Computed values

rev-vdW-DF2 run on the reaction SiHOC(CH3)(CHC(CH3)(O))* → SiOC(CH3)(CHC(CH3)(O))* + H* on Ru(10-15) (remark: not checked against measurements; a bond is so stretched that an adsorbate may be little more than its pieces) finished: energy change of the surface reaction, each species adsorbed on its own = -0.70 eV
r2SCAN+rVV10//rev-vdW-DF2 run on *MoO((CH3)3CN) → *Mo((CH3)3CN) + *O step on molybdenum (110) (remark: this method puts whole depositions too far uphill; a ligand is bound by another atom than usual; a bond is so stretched that an adsorbate may be little more than its pieces) finished: energy change of the surface reaction, each species adsorbed on its own = -0.10 eV
HSE06-D3(BJ)//r2SCAN+rVV10 run on α-cristobalite SiO2(101) with a single-silanol surface concentration of 4.9 × 10¹⁴ cm⁻², reaction O-SiH2(NEt2)* + H → O-SiH2(NEtCHMe)* + H2 (hydrogen abstraction by a radical; following O-H* + SiH2(NEt2)2 → O-SiH2(NEt2)* + HNEt2; the grafted Si is bonded to one O of the surface), lateral cell size 1.63 nm² (remark: not checked against measurements) finished: E_rxn (non-interacting reactants to non-interacting products) = -0.37 eV, ΔE (separated reactants → adsorbed products, before desorption) = -0.43 eV, gaseous product desorption energy = 0.06 eV